amorphous Ga2O3, O atom (bonded to 3 Ga; 2.77 Å from the defect) at an O vacancy (charge +2; the missing O was bonded to 3 Ga; nearest metals Ga at 2.0 Å, Ga at 2.2 Å, Ga at 2.6 Å, Ga at 3.1 Å and Ga at 3.4 Å)
functional: HSE06 on r2SCAN geometries
remark: such values missed their lab check; a learned potential made the glass
electric quadrupole coupling constant C_Q of the O-17 nucleus: 6.81 MHz

reaction AlH3(N(CH3)3)* → AlH2(N(CH3)3)* + H* on Al-terminated Al3Ti(110) precovered with 15.0 F per nm², 1.4 nm² of surface per periodic cell
functional: harmonic transition-state theory on RPBE//rev-vdW-DF2
remark: the surface itself rearranges; the layer rearranges into a lower form than its reference; an adsorbed state may be short-lived; it may split as it lands; the layer has a lower arrangement that the search missed; the barrier may be far too high, as the path may not begin at the reactant's lowest pose; counts from the reactant's rearranged layer; the top may be too high, as its layer is in a higher form than the reactant's; may include a further rebuilding of the surface; may be too fast, as any rise to the separated fragments isn't counted
log10 of the rate constant of the forward reaction in s⁻¹ at 200 °C: -4.1
log10 of the rate constant of the forward reaction in s⁻¹ at 300 °C: -1.4
log10 of the rate constant of the forward reaction in s⁻¹ at 400 °C: 0.5

beta-N₄Si₃ (P6₃/m), Se replacing N, N site at Wyckoff position 2c (3-fold axis), q = -1
functional: r2SCAN + T-matrix
remark: not checked against measurements; the defect's scattering is probably a little low; a charged defect's resonance can depend on the cell's size; this method makes the pure crystal's conductivity far too high
lowest phonon resonance frequency (sharp or broad resonance) in the scattering phase shifts: 4.3 THz

hydrolysis of the Si–O bond in the SiO₂ cluster model Si(OSiH₃)F₂-OSiH₃ by H2O in aqueous solution, cluster-continuum, 1 added explicit waters, pure H2O, addition–elimination via an adduct
functional: r2SCAN-D4/SMD//B3LYP-D4
remark: this method missed its lab check
Gibbs energy ΔG of the post-reactive complex relative to the reactants at infinite separation (25 °C): 20.9 kJ mol⁻¹

additional yttrium atom in the amorphous AlN matrix, defect charge +1, ensemble average over cells
functional: r2SCAN meta-GGA
remark: a learned potential made the glass
net spin moment at the start of migration: 0.0 μB
shortest interatomic distance to Y in the initial state of migration: 2.26 angstrom
distortion energy of the amorphous matrix in the initial state of migration: 7.05 eV

the reactant complex of the gas-phase ligand exchange Mo((CH3)3CN)2Cl2 + AlH3 → MoH((CH3)3CN)2Cl + AlH2Cl, singlet
functional: ωB97X-D3(BJ)
molar entropy at 298 K and 1 bar referenced to the isolated reactants: -170.9 J/(mol K)
r_Mo–Al (extra reactant–reactant bond): 2.82 angstrom
Mayer bond order for the additional inter-reactant Mo-Al bond: 0.24
r_N–Al (extra reactant–reactant bond): 1.97 angstrom
Mayer bond order for the additional inter-reactant N-Al bond: 0.59
overall charge on the first reactant's atoms by Hirshfeld (stockholder) partitioning: 0.19 e

bare Pt(111), C atom (bonded to 3 F and C; C-F 1.34 Å, C-C 1.53 Å) of intact adsorbed hexafluoroacetylacetone (enol), coverage 0.94 per nm²
functional: r2SCAN ΔSCF on r2SCAN+rVV10 geometries
remark: its lab check passed, but had no case like this
EB(C 1s) (EF = 0, calibrated to one experimental line): 291.38 eV

Ga on Ta's site in amorphous Ru37Ta37N26, mean over sites
functional: RPBE on r2SCAN geometries
remark: not checked against measurements; a learned potential made the glass; only 2 sites gave a value
substitutional formation energy referenced to bulk Ga and bulk Ta: 1.55 eV